DFT results

Formula, Space group, Functional, Energy of mixing from AgHgPS4 and AgCdPS4 in the I-4 structure [meV/atom]
monoclinic Ag3CdHg2P3S12, C2, HSE, -0.032
monoclinic Ag3Cd2HgP3S12, C2, HSE, -0.036